Formula, System, Functional, Remark, Result
clean (110) surface of tungsten, "surface W atom (bonded to 10 W, and to Br and Hf of the adsorbate; level with the adsorbate-free surface's top heavy atom; one of 4 alike) beside reacted HfBr4 (split into Br2Hf (on W) and 2 × Br (on W)), coverage 0.88 per nm²", RPBE ΔSCF on r2SCAN+rVV10 geometries, "its lab check passed, but had no case like this; other products may be lower", "W 4f7/2 core-level binding energy (CLBE, Fermi-level reference, aligned to one measured peak) 31.09 eV; W 4f7/2 core-level shift with respect to the substrate line -0.30 eV"
amorphous HfO2 between W(110) electrodes, "W atom (bonded to 1 O at 2.29 Å, 10 W at 2.60 to 3.35 Å and 1 Hf at 2.73 Å; in the electrode's outer plane) in a stack", LAK ΔSCF on r2SCAN geometries, "atoms' shifts narrowly missed their lab check; one small model of the interface; the stack has a lower, rebuilt form", "W 4f7/2 core-electron binding energy (CEBE) from the Fermi level, with one-line calibration to experiment 30.86 eV; W 4f core-level shift (CLS) with respect to the mean line inside the electrode -0.30 eV"
amorphous SiO2 between W(110) electrodes with 1.8 more O per nm², W atom (bonded to 10 W at 2.59 to 3.21 Å; in the electrode's outer plane) in a stack, LAK ΔSCF on r2SCAN geometries, "atoms' shifts narrowly missed their lab check; one small model of the interface; the stack has a lower, rebuilt form", "W 4f7/2 core-electron binding energy (CEBE) from the Fermi level, with one-line calibration to experiment 30.69 eV; W 4f core-level shift (CLS) with respect to the mean line inside the electrode -0.49 eV"
clean (0001) surface of ruthenium, "W atom (in Cl4W; bonded to 4 Cl, and to 3 Ru of the surface) of the adsorbed product of the step WCl5 → WCl4* + Cl*, coverage 0.99 per nm²", RPBE ΔSCF on r2SCAN+rVV10 geometries, "its lab check passed, but had no case like this; its calibration, in a metal, may not carry over; the product may have lower forms; less sure for a transition metal in a compound", "W 4f7/2 core-level binding energy (CLBE, Fermi-level reference, aligned to one measured peak) 32.15 eV"
o-phase Hf₀.₅Zr₀.₅O₂ with W(001) top and bottom electrodes and 6.0 added O per nm², W atom (bonded to 1 O at 2.16 Å and 10 W at 2.73 to 3.28 Å; bonded to the added O; 3.1 Å into the electrode from the electrode's outer plane that the polarization points towards) at interstitial O (3.0 Å into the electrode from the electrode's outer plane that the polarization points towards) in a stack, LAK ΔSCF on r2SCAN geometries, "atoms' shifts narrowly missed their lab check; one small model of the interface; the stack has a lower, rebuilt form", "W 4f7/2 core-electron binding energy (CEBE) from the Fermi level, with one-line calibration to experiment 31.44 eV; shift in the tungsten 4f binding energy from its average in the interior of the electrode in the structure without the defect 0.40 eV"
clean amorphous InGaZnO₄ surface, "W atom (bonded to 6 F, and to O of the surface) of intact adsorbed WF6, coverage 0.86 per nm²", HSE06 ΔSCF on r2SCAN+rVV10 geometries, "its lab check passed, but had no case like this; one small patch, and a learned potential made the glass; partly dissociated, with a bond stretched by over 18%; its calibration, in a metal, may not carry over; a bond of the surface opens; less sure, as electrons probably drifted into a level that the hole pulls down; functionals disagree widely; less sure for a transition metal in a compound", W 4f7/2 XPS peak position on a binding-energy scale zeroed at the adsorbate-free surface's vacuum level and calibrated with one measured line 44.24 eV
clean C54-TiSi₂(001), "W atom (bonded to 6 F, and to 2 Si and Ti of the surface) of intact adsorbed WF6, coverage 0.64 per nm²", PBEsol ΔSCF on r2SCAN+rVV10 geometries, "its lab check passed, but had no case like this; the thin slab distorts; the surface is metastable, as it has a lower form; its calibration, in a metal, may not carry over; at best metastable, as a reacted form is lower; less sure for a transition metal in a compound", "W 4f7/2 core-level binding energy (CLBE, Fermi-level reference, aligned to one measured peak) 33.19 eV"
clean NiAl(110) surface, "W atom (bonded to 6 C) of intact adsorbed W(CO)6, coverage 1.08 per nm²", RPBE ΔSCF on r2SCAN+rVV10 geometries, "its lab check passed, but had no case like this; its calibration, in a metal, may not carry over; at best metastable, as a reacted form is lower; less sure for a transition metal in a compound", "W 4f7/2 core-level binding energy (CLBE, Fermi-level reference, aligned to one measured peak) 31.91 eV"